Simulation summary

Q: What does hybrid DFT (HSE06) give for a (101)-oriented surface of Cu2Nb (I4/mmm, No. 139) (10.5 Å thick film)?
A: The theoretical E_g is 0.0 eV.

Q: What does HSE06+D3(BJ) give for a two-dimensional structure of ReMoS3Se (P2/m, No. 10) (thickness of 4 layers)?
A: The theoretical E_g is 0.0 eV.

Task: estimate the hybrid DFT (HSE06) result for a (101) film of Hf3Zn2In (about 12 Å thick ({301} on the underlying tetragonal axes)).
Answer: theoretical E_g 0.0 eV

Q: What does HISS give for a (10-10)-oriented surface of PdLaMg (P-62m, No. 189) (19.8 Å thick film)?
A: The theoretical E_g is 0.0 eV.

Task: estimate the hybrid DFT (HSE06) result for a (100)-oriented surface of GaNi2AgF8 (Cmmm, No. 65) (10.0 Å thick film).
Answer: theoretical E_g 2.7 eV

Task: estimate the DFT (r2SCAN) result for the (100) surface of BaSr2Zn4 (Immm) (11.0 Å film).
Answer: theoretical E_g 0.0 eV

Task: estimate the hybrid DFT (HSE06) result for a (110)-oriented surface of ordered TaW0.2Mo0.8 (P4/mmm, No. 123) (4.5 Å thick film).
Answer: theoretical E_g 0.0 eV

Task: estimate the hybrid DFT (HSE06) result for Au3O2 (R-3m, No. 166).
Answer: theoretical E_g 0.0 eV

Task: estimate the PBEsol+DMFT result for Ga2RhSc3 (P4/mmm, No. 123).
Answer: theoretical E_g 0.0 eV

Task: estimate the hybrid DFT (HSE06) result for the (010) surface of BaPdO3 (C2/m) (5.6 Å film).
Answer: theoretical E_g 3.2 eV

Q: What does HSE06+D3(BJ) give for MoTaSe4 (Pmma, No. 51)?
A: The theoretical E_g is 0.0 eV.

Q: What does hybrid DFT (HSE06) give for RuMo5Nb6 (Immm, No. 71)?
A: The theoretical E_g is 0.0 eV.

Q: What does SOGGA give for Ga6AsP4Sb (P1, No. 1)?
A: The theoretical E_g is 0.4 eV.

Q: What does DFT-PBEsol give for the (010) surface of Ag2Al (P21/m) (7.5 Å film)?
A: The theoretical E_g is 0.0 eV.

Q: What does DFT-PBEsol give for a (10-11) film of RhPt (about 9 Å thick ({533} on the underlying cubic axes))?
A: The theoretical E_g is 0.0 eV.

Q: What does hybrid DFT (HSE06) give for Pb2Bi3LaSn2O12 (R3, No. 146)?
A: The theoretical E_g is 3.2 eV.